Calculated properties

With r2SCAN+rVV10, we obtain for the reaction Si(nPr)Cl3 → Si(nPr)Cl2* + Cl* (Si(nPr)Cl3 = trichloro(propyl)silane) on amorphous HfO2 with 6.7 OH per nm² (1.19 nm² cell) (remark: this method missed its lab check on barriers; a lower path may exist; includes a rearrangement of the surface; one patch of a glass that a learned potential made; other bonds change too) an Ea from the adsorbed state of 0.53 eV.